We ran r2SCAN on Bi_Sn in MgSc₆SnN₈ (P-42m) (1 out of 4) and found that its M_tot per cell is 1 Bohr magnetons and its maximum site-projected spin moment is 0.170 Bohr magnetons.